Computed values

According to PBE, a neutral P monovacancy in cubic gallium monophosphide (32-atom cell) (remark: doubtful) has a total magnetization of the cell of 0.330 Bohr magnetons and a largest atomic spin magnetic moment of 0.025 Bohr magnetons.

When TiO2 (rutile, P42/mnm) is measured, the electron affinity is 4 eV (single crystal, derived from Au barrier height, assuming effective mass 9 m0, Au Schottky barrier). According to r2SCAN, rutile titanium(IV) oxide (1 0 1) (9.9 Å film) has an electron affinity (EA) of 4.49 eV.

At the PBEsol level, Zn<sub>4</sub>CdSSe<sub>4</sub> (1 0 0) [Imm2, orthorhombic] (6.0 Å film) shows a surface energy γ of 0.44 J m⁻².

At the PBE+D3(BJ) level, a neutral F interstitial in Hg2Sb2Te5 [P-3m1] (36-atom cell) shows a mean density of states in a window of roughly ±0.4 eV centred on E<sub>F</sub> of 0.343 states/eV per atom.

According to PBEsol, Li2Ag2Cl3Br [R3m] has an E<sub>f</sub> of -1.10 eV/atom.

According to PBE, a (111) film of nickel (Ni) (about 10 Å thick) has a mean density of states in a window of roughly ±0.2 eV centred on E<sub>F</sub> of 1.709 states/eV per atom, a degree of spin polarisation around E<sub>F</sub> of -80.51 % and a largest atomic spin magnetic moment of 0.713 Bohr magnetons.

At the PBEsol level, a Se-on-B substitution in CrB-type niobium monoboride (1 in 14) shows a lattice constant a of 3.313 Å, a lattice parameter b of 8.744 Å, a cell length c of 3.197 Å, an average of the 2 shortest interatomic distances from the doping site of 2.215 Å and a ΔV<sub>atom</sub>/V<sub>atom</sub> of 3.160 %.

At the PBEsol level, Ru<sub>3</sub>Mo (0001) [P6<sub>3</sub>/mmc, hexagonal] (4.3 Å film) shows an avg. NN distance r<sub>NN</sub> of 2.502 Å, a separation of the film's two opposite outermost atomic planes of 1.985 Å and a separation of the closest pair of atoms of 2.502 Å.